Calculated properties

Crystal; Space group; System; Functional; Electronic density of states near the Fermi level (within about 0.2 eV) [states/eV per atom]
(0001)-oriented Cu3Ge surface; P63/mmc, hexagonal; 12.5-Å-thick slab; PBEsol+D3(BJ); 0.299